Q: What does RPBE on r2SCAN+rVV10 geometries give for a single Al atom on unsupported pristine trigonal-prismatic (1H) monolayer MoS₂ at 2% equibiaxial tensile strain (remark: not checked against measurements)?
A: The permeation barrier across the sheet, referenced to the landing site is 3.06 eV.